DFT results

With EAM (force field), we obtain for WMo3 (P2/m, No. 10) (+1.5% (001) biaxial strain, out-of-plane dimension fixed) an energy relative to the unstrained cell of 14.14 meV/atom and a mean in-plane stress, positive in tension of 9.276 GPa.
Calculations on a 2D sheet of GST-124 (uniaxial ΔL/L_0 = -0.5% along the in-plane direction orthogonal to a shortest lattice vector) with PBEsol yield an energy relative to the unstrained cell of 0.190 meV/atom and a uniaxial stress, positive in tension of -0.443 N/m.
With MACE-MPA-0+D3(BJ) (machine-learned potential), we obtain for Sr2HfTiO6 (P4mm, No. 99) ((001) biaxial strain, ε = +4.5%) an energy relative to the unstrained cell of 52.10 meV/atom and a mean in-plane stress, positive in tension of 13.14 GPa.
With r2SCAN, we obtain for InGaAsSb (P3m1, No. 156) (shear strain of +4.5% between the [0001] and [1-100] directions) an energy relative to the unstrained cell of 4.434 meV/atom and a shear stress of 1.103 GPa.